## gas-phase abstraction Cu(iPr-amd) + Cl → Cu(CH$_3$CH(CH$_2$)NC(CH$_3$)NCH(CH$_3$)CH$_3$) + HCl, iPr-amd: N,N'-diisopropylacetamidinate
ωB97X-D3(BJ) results
ΔS$_{rxn}$ at 298 K and 1 bar: 16.7 J/(mol K)

## the gas-phase ligand exchange TaH3Cp2 + Al(CH3)3 → TaH3(CH3)Cp + Al(CH3)2Cp
ωB97X-D3(BJ) results
ΔS$_{rxn}$ at 298 K and 1 bar: 34.4 J/(mol K)
zero-point energy difference (products minus reactants): -8.6 kJ mol⁻¹

## gas-phase abstraction Ru(acac)3 + OH → Ru(CH3C(O)CHC(CH2)O)(acac)2 + H2O, acac: acetylacetonate
ωB97X-D3(BJ) results
ΔS$_{rxn}$ at 298 K and 1 bar: 4.1 J/(mol K)
zero-point energy difference (products minus reactants): -1.5 kJ mol⁻¹

## ReF$_6$ + AlH$_3$ → ReHF$_5$ + AlH$_2$F (gas-phase ligand exchange)
ωB97X-D3(BJ) results
ΔS$_{rxn}$ at 298 K and 1 bar: 36.1 J/(mol K)
zero-point energy difference (products minus reactants): 9.0 kJ mol⁻¹

## CuI + SiH$_2$Cl$_2$ → CuH + SiHCl$_2$I (gas-phase ligand exchange)
ωB97X-D3(BJ) results
ΔS$_{rxn}$ at 298 K and 1 bar: -3.3 J/(mol K)
zero-point energy difference (products minus reactants): -9.3 kJ mol⁻¹

## protonolysis reaction Sn(CH$_3$O)$_3$(CH$_3$)(g) + CH$_3$OH(g) → Sn(CH$_3$O)$_4$(g) + CH$_4$(g)
ωB97X-D3(BJ) results
ΔS$_{rxn}$ at 298 K and 1 bar: -18.1 J/(mol K)
zero-point energy difference (products minus reactants): -3.9 kJ mol⁻¹

## the gas-phase protolysis W((CH3)3CN)2(N(CH3)2)2 + CH3OH → W((CH3)3CN)2(N(CH3)2)(CH3O) + HN(CH3)2
ωB97X-D3(BJ) results
ΔS$_{rxn}$ at 298 K and 1 bar: 10.7 J/(mol K)
zero-point energy difference (products minus reactants): 3.1 kJ mol⁻¹

## HfI$_4$ + GeH$_4$ → HfHI$_3$ + GeH$_3$I (gas-phase ligand exchange)
ωB97X-D3(BJ) results
ΔS$_{rxn}$ at 298 K and 1 bar: 38.0 J/(mol K)
zero-point energy difference (products minus reactants): -0.6 kJ mol⁻¹

## ZrHCl$_3$ + BH$_3$ → ZrH$_2$Cl$_2$ + BH$_2$Cl (gas-phase ligand exchange)
ωB97X-D3(BJ) results
ΔS$_{rxn}$ at 298 K and 1 bar: 18.3 J/(mol K)
zero-point energy difference (products minus reactants): -1.7 kJ mol⁻¹

## IrHF$_5$ + AlH$_3$ → IrH$_2$F$_4$ + AlH$_2$F (gas-phase ligand exchange)
ωB97X-D3(BJ) results
remark: a species has a lower, rearranged form
ΔS$_{rxn}$ at 298 K and 1 bar: 16.0 J/(mol K)
zero-point energy difference (products minus reactants): 6.0 kJ mol⁻¹

## Rh(CH$_2$CHCH$_2$)(CO)$_2$ + SiHCl$_3$ → RhH(CH$_2$CHCH$_2$)(SiCl$_3$)(CO)$_2$ (gas phase, oxidative addition)
ωB97X-D3(BJ) results
remark: a species has a lower, rearranged form
ΔS$_{rxn}$ at 298 K and 1 bar: -174.8 J/(mol K)
zero-point energy difference (products minus reactants): 4.6 kJ mol⁻¹

## GeH$_3$CH$_2$CH$_3$ + Zn(C$_2$H$_5$)$_2$ → GeH$_2$(CH$_2$CH$_3$)$_2$ + ZnH(C$_2$H$_5$) (gas-phase ligand exchange)
ωB97X-D3(BJ) results
ΔS$_{rxn}$ at 298 K and 1 bar: -16.2 J/(mol K)
zero-point energy difference (products minus reactants): 0.1 kJ mol⁻¹

## W(CH$_3$)$_3$F$_3$ + Al(CH$_3$)$_3$ → W(CH$_3$)$_4$F$_2$ + Al(CH$_3$)$_2$F (gas-phase ligand exchange)
ωB97X-D3(BJ) results
ΔS$_{rxn}$ at 298 K and 1 bar: -4.3 J/(mol K)
zero-point energy difference (products minus reactants): 3.6 kJ mol⁻¹

## gas-phase reaction MoCp2 + cyclo[NHSiH2NHSiH2] → MoH(cyclo[NSiH2NHSiH2])Cp2, second reactant: a molecular model of a silazane ring of two Si; surface modeled: silicon nitride
ωB97X-D3(BJ) results
remark: a structure keeps a stray imaginary mode
ΔS$_{rxn}$ at 298 K and 1 bar: -186.5 J/(mol K)
zero-point energy difference (products minus reactants): 6.0 kJ mol⁻¹

## protonolysis reaction ScH$_2$Cl(g) + H$_2$(g) → ScH$_3$(g) + HCl(g)
ωB97X-D3(BJ) results
ΔS$_{rxn}$ at 298 K and 1 bar: 9.2 J/(mol K)
zero-point energy difference (products minus reactants): -0.1 kJ mol⁻¹

## protonolysis reaction Hf(CH$_3$O)$_3$I(g) + HI(g) → Hf(CH$_3$O)$_2$I$_2$(g) + CH$_3$OH(g)
ωB97X-D3(BJ) results
ΔS$_{rxn}$ at 298 K and 1 bar: 8.8 J/(mol K)
zero-point energy difference (products minus reactants): 14.1 kJ mol⁻¹